When AlSiS4 [C2/m, no. 12] is calculated with r2SCAN meta-GGA, the volume is 22.3 Å³ per atom.
When NdRu2Rh2B4 [P-4, no. 81] is calculated with DFT (PBEsol), the formation energy is -0.54 eV per atom.
When NbSb [P63/mmc, no. 194] (element: Sb) is calculated with PBEsol, harmonic, the lowest optical phonon at Γ (negative if imaginary) by PBEsol is 138 cm⁻¹, the highest phonon at Γ without the LO shift by PBEsol is 242 cm⁻¹, the lowest phonon among the waves that double the cell (negative if imaginary) by PBEsol is 79 cm⁻¹, the most imaginary phonon (negative, or 0 if there is none) by PBEsol is 0 cm⁻¹, the top of the phonon spectrum by PBEsol is 249 cm⁻¹ and the mean phonon frequency by PBEsol is 164 cm⁻¹.
When ScI2 [P-3m1, no. 164] is calculated with r2SCAN+rVV10, the volume is 33.1 Å³ per atom.
We ran Boltzmann equation in PET-MAD (on a structure that the potential relaxed and DFT didn't) on CdTiP2O8 [C2/m, no. 12] (temperature: 300) and found that its mean lattice thermal conductivity at 300 K by the Boltzmann equation in a learned potential is 2.80 W/(m K), its lattice thermal conductivity in its best direction at 300 K by the Boltzmann equation in a learned potential is 3.50 W/(m K), its lattice thermal conductivity in its worst direction at 300 K by the Boltzmann equation in a learned potential is 1.60 W/(m K), its ratio of the best direction's lattice thermal conductivity to the worst's at 300 K by the Boltzmann equation in a learned potential is 2.24, its mean lattice thermal conductivity with one isotope of each element at 300 K by the Boltzmann equation in a learned potential is 2.90 W/(m K) and its mean width of the phonons, as a share of their frequency, at 300 K by the Boltzmann equation in a learned potential is 3.5 %.
When Ge3Te2Br2 [R-3m, no. 166] is calculated with HSE06 hybrid DFT, the computed least direct gap is 1.28 eV.
We ran r2SCAN+U on NiMnO2 [R-3m, no. 166] and found that its volume is 10.0 Å³ per atom.
When Nb2AlSb3 [P-4m2] is calculated with r2SCAN meta-GGA, the phonon-limited resistivity at 300 K along the best direction in r2SCAN is 33.95 μΩ cm, the ratio of the highest to the lowest resistivity by direction in r2SCAN is 1.81, the phonon-limited resistivity at 77 K by Ziman's formula in r2SCAN is 5.80 μΩ cm, the rise of the phonon-limited resistivity with temperature at 300 K in r2SCAN is 0.367 % per K, the Drude lifetime of the electrons at 300 K in r2SCAN is 38.1 fs and the plasma energy in r2SCAN is 1.79 eV.
We ran r2SCAN meta-GGA on Os2VGa [Fm-3m] and found that its volume is 13.6 Å³ per atom.
When Ta2MoH2 [C2/m] is calculated with DFT (PBEsol), the volume is 11.1 Å³ per atom.
We ran r2SCAN+rVV10 on CuAu-ordered CuInS2 [P-4m2, no. 115] and found that its computed band gap is 0.33 eV. Experiment gives CuInS2 (chalcopyrite, I-42d) a band gap of 1.5 eV.
When NaCaBe2As4 [P4mm, no. 99] is calculated with r2SCAN+rVV10, for the best-conducting or the mean polarisation, the energy of the lowest plasmon for the best-conducting or the mean polarisation is 2.76 eV.